Computed values

C$_{3}$N$_{3}$Cl$_{3}$ (2,4,6-trichloro-1,3,5-triazine) (C2/c) by r2SCAN+D4 → ΔH$_{f}$ -0.03 eV/atom